{"formula": "chlorine-terminated Si0.5Ge0.5 (100) in the 2×1 reconstruction with singly capped dimer atoms", "case": "one impact of a neutral 25 eV Xe atom, incident along the surface normal, aim point 0.1 Å from the topmost Si, trajectory 0.64 Å from Cl (1.9 Å above the top) and 0.10 Å from a top Si, T = 0 K", "xc": "r²SCAN+rVV10 on r²SCAN geometries", "remark": "not checked against measurements; one trajectory, not a mean", "lasting energy change (of the relaxed slab and whatever left it, at rest, over the untouched slab and the free projectile) [eV]": 5.72}
{"formula": "restructured form of amorphous SiO2 with F", "case": "one impact of a neutral 25 eV Xe atom, normal incidence, aimed 0.1 Å from the highest Si atom, on a line passing 0.89 Å from an F 0.8 Å above the top and 0.10 Å from an Si 0.4 Å below the top, slab at 0 K", "xc": "PBEsol on r²SCAN geometries", "remark": "not checked against measurements; one trajectory, not a mean; a learned potential made the glass", "lasting energy change (of the relaxed slab and whatever left it, at rest, over the untouched slab and the free projectile) [eV]": 4.80}
{"formula": "monoclinic-phase HfO2(-111) without adsorbates", "case": "one impact of a neutral 25 eV C atom, perpendicular incidence, aimed 0.1 Å off the highest Hf atom, path 1.69 Å from O (at the top) and 0.10 Å from Hf (0.9 Å below the top), substrate at 0 K", "xc": "RPBE on r²SCAN geometries", "remark": "not checked against measurements; one trajectory, not a mean; too near zero to tell its sign", "lasting energy change (of the relaxed slab and whatever left it, at rest, over the untouched slab and the free projectile) [eV]": -0.04}